DFT results

* bare monoclinic ZrO2(-111), surface Zr atom (bonded to 6 O, and to N of the adsorbate; 1.3 Å below the adsorbate-free surface's top heavy atom) beside intact adsorbed pyridine, coverage 0.75 per nm²: r2SCAN ΔSCF on r2SCAN+rVV10 geometries (remark: its lab check passed, but had no case like this; its calibration, in a metal, may not carry over; less sure for a transition metal in a compound) zirconium 3d5/2 ionisation energy referred to the adsorbate-free surface's vacuum level after calibration against a single measured line 186.72 eV